Computed values

Calculations on the etch step (*O)3SiF + HF(g) + iPrOH(g) → (*O)2SiF2 + *OH + CH3(CH(CH3)(OH))(g) (HF breaking the Si-O back bond, with iPrOH as the proton's relay) on a-SiO2 with 4.1 surface OH sites per nm² (at the Si that starts bonded to F at 1.58, O at 1.60, O at 1.61 and O at 1.63 Å, whose 1.61 Å bond breaks, 1.45 nm² cell) with rev-vdW-DF2//r2SCAN+rVV10 (remark: not checked against measurements; one patch of a glass that a learned potential made; one site of one small amorphous model; the reference surface relaxed to a lower form; the surface is metastable, as it has a lower form) yield an E_coads (both molecules before reaction, negative when bound) of -1.29 eV, a reaction energy from separated reactants to separated products of -1.31 eV, a ΔE (separated reactants → adsorbed products) of -1.97 eV and a desorption energy of the gas-phase product of 0.66 eV.